Simulation summary

formula	system	theory	remark	transition level above valence band of monolayer MoS2 (+1/0) [eV]
an O dangling bond (backed by two Al) near the interface of amorphous Al2O3 on monolayer MoS2	1.3 Å into the amorphous Al2O3 from interface 1	HSE06+D3(BJ)	one site in one model; a metastable level; the defect moves or rebonds away from this site; includes a wider rearrangement of the stack; its depth differs with its charge; this method missed its lab check	1.02